[ωB97M-V//ωB97X-D3(BJ)] gas-phase dissociative electron attachment e⁻ + PtCl2(cod) → PtCl(cod)⁻ (rearranged) + Cl, cod: 1,5-cyclooctadiene (remark: not checked against measurements): thermodynamic energy threshold E_thr at 0 K = 1.86 eV
[PBE0-D3(BJ)//ωB97X-D3(BJ)] the gas-phase ion-pair formation e⁻ + Rh(iPr-amd)(C2H4) → Rh(C2H4)⁺ + iPr-amd⁻ + e⁻, iPr-amd: N,N'-diisopropylacetamidinato (remark: not checked against measurements): thermodynamic energy threshold E_thr at 0 K = 8.43 eV
[ωB97M-V//ωB97X-D3(BJ)] gas-phase dissociative electron attachment e⁻ + Hf(SiH3)(NMe2)3 → Hf(NMe2)3 + SiH3⁻ (remark: not checked against measurements): thermodynamic energy threshold E_thr at 0 K = 1.75 eV
[ωB97M-V//ωB97X-D3(BJ)] the gas-phase ion-pair formation e⁻ + Hf(CF3)(NMe2)3 → Hf(NMe2)3⁺ + CF3⁻ + e⁻ (remark: not checked against measurements): thermodynamic energy threshold E_thr at 0 K = 7.30 eV
[PBE0-D3(BJ)//ωB97X-D3(BJ)] gas-phase dissociative electron attachment e⁻ + Mg(EtCp)(NH2) → Mg(EtCp)⁻ + NH2 (remark: not checked against measurements): thermodynamic energy threshold E_thr at 0 K = 2.43 eV
[CCSD(T)//ωB97X-D3(BJ)] gas-phase dissociative electron attachment e⁻ + GaBr3(NHMe2) → GaBr2(NHMe2) + Br⁻ (remark: not checked against measurements): thermodynamic energy threshold E_thr at 0 K = 0.66 eV
[CCSD(T)//ωB97X-D3(BJ)] the gas-phase dissociative electron attachment e⁻ + TiCp(NH2)2 → TiCp(NH2)⁻ + NH2 (remark: not checked against measurements; a ground state's spin is unsure): thermodynamic energy threshold E_thr at 0 K = 4.01 eV
[B2GP-PLYP-D3(BJ)//ωB97X-D3(BJ)] gas-phase dissociative ionization e⁻ + VCl3(NHtBu) → VCl3 + NHtBu⁺ (rearranged) + 2 e⁻ (remark: not checked against measurements; spin-contaminated): thermodynamic energy threshold E_thr at 0 K = 7.45 eV
[PBE0-D3(BJ)//ωB97X-D3(BJ)] the gas-phase dissociative ionization e⁻ + Hf(NHtBu)(OMe)3 → Hf(OMe)3 + NHtBu⁺ (rearranged) + 2 e⁻ (remark: not checked against measurements): thermodynamic energy threshold E_thr at 0 K = 9.10 eV
[PBE0-D3(BJ)//ωB97X-D3(BJ)] gas-phase dissociative electron attachment e⁻ + Pt(MeCp)HMe2 → Pt(MeCp)Me2⁻ + H (remark: not checked against measurements): thermodynamic energy threshold E_thr at 0 K = 1.27 eV
[ωB97M-V//ωB97X-D3(BJ)] gas-phase dissociative electron attachment e⁻ + Ti(CH2tBu)Cl3 → Ti(CH2tBu)Cl2⁻ (rearranged) + Cl (remark: not checked against measurements): thermodynamic energy threshold E_thr at 0 K = 2.38 eV
[PBE0-D3(BJ)//ωB97X-D3(BJ)] gas-phase dissociative ionization e⁻ + CrCp(OH) → Cr(OH)⁺ + Cp + 2 e⁻ (remark: not checked against measurements): thermodynamic energy threshold E_thr at 0 K = 10.84 eV
[r²SCAN-D4//ωB97X-D3(BJ)] gas-phase ion-pair formation e⁻ + BMe2(tBu) → BMe(tBu)⁺ + CH3⁻ + e⁻ (remark: not checked against measurements): thermodynamic energy threshold E_thr at 0 K = 10.04 eV
[PBE0-D3(BJ)//ωB97X-D3(BJ)] gas-phase dissociative ionization e⁻ + Ti(SMe)4 → Ti(SMe)3 + SMe⁺ (rearranged) + 2 e⁻ (remark: not checked against measurements): thermodynamic energy threshold E_thr at 0 K = 10.94 eV
[ωB97M-V//ωB97X-D3(BJ)] gas-phase dissociative ionization e⁻ + RuH(iPr-amd)(CO)2 → RuH(CO)2 + iPr-amd⁺ (rearranged) + 2 e⁻, iPr-amd: N,N'-diisopropylacetamidinato (remark: not checked against measurements): thermodynamic energy threshold E_thr at 0 K = 9.65 eV
[PBE0-D3(BJ)//ωB97X-D3(BJ)] gas-phase dissociative ionization e⁻ + Pt(CO)2(PMe3) → Pt(CO)2 + PMe3⁺ + 2 e⁻ (remark: not checked against measurements): thermodynamic energy threshold E_thr at 0 K = 9.11 eV
[CCSD(T)//ωB97X-D3(BJ)] gas-phase dissociative ionization e⁻ + PMe2Ph → PMe2 + Ph⁺ + 2 e⁻ (remark: not checked against measurements): thermodynamic energy threshold E_thr at 0 K = 11.86 eV
[CCSD(T)//ωB97X-D3(BJ)] the gas-phase dissociative electron attachment e⁻ + Ni(MeCp)(OH) → Ni(OH) + MeCp⁻ (remark: not checked against measurements; spin-contaminated): thermodynamic energy threshold E_thr at 0 K = 2.24 eV
[CCSD(T)//ωB97X-D3(BJ)] the gas-phase dissociative ionization e⁻ + ZnMe(OAc) → ZnMe⁺ + OAc + 2 e⁻ (remark: not checked against measurements): thermodynamic energy threshold E_thr at 0 K = 12.03 eV
[B2GP-PLYP-D3(BJ)//ωB97X-D3(BJ)] gas-phase dissociative ionization Mo(CO)5(py) + e⁻ → Mo(CO)5⁺ + C5H5N + 2 e⁻, py: pyridine (remark: not checked against measurements): thermodynamic energy threshold E_thr at 0 K = 10.00 eV
[CCSD(T)//ωB97X-D3(BJ)] process e⁻ + C2F5CH2OH → CF3CF2CH2 + OH⁻ (dissociative attachment, gas phase), parent molecule: 2,2,3,3,3-pentafluoro-1-propanol (remark: not checked against measurements): thermodynamic energy threshold E_thr at 0 K = 2.20 eV
[CCSD(T)//ωB97X-D3(BJ)] dissociative electron attachment to gas-phase Nb(SiH3)F4 yielding Nb(SiH3)F3⁻ + F (remark: not checked against measurements): thermodynamic energy threshold E_thr at 0 K = 3.53 eV
[CCSD(T)//ωB97X-D3(BJ)] gas-phase ion-pair formation e⁻ + GaMe2(NMe3) → GaMe2⁻ + NMe3⁺ + e⁻ (remark: not checked against measurements): thermodynamic energy threshold E_thr at 0 K = 7.63 eV
[ωB97M-V//ωB97X-D3(BJ)] gas-phase ion-pair formation e⁻ + MnCp(CO)(PF3) → MnCp(PF3)⁻ + CO⁺ + e⁻ (remark: not checked against measurements; a ground state's spin is unsure; spin-contaminated): thermodynamic energy threshold E_thr at 0 K = 14.39 eV